[CAM-B3LYP] monoclinic Ge2Sb4S3Te5 (space group Cm, no. 8), Al(Ge) (site 2 of 2), 1 in 6 (remark: doubtful): net spin magnetization integrated over the cell = 0.500 μ_B, largest atomic spin magnetic moment = 0.193 μ_B
[r²SCAN] hexagonal Zr2VFe3 intermetallic (space group P6_3/mmc, no. 194), (10-10) surface, 4.3 Å film (remark: doubtful): net spin moment = 1.0 Bohr magnetons per atom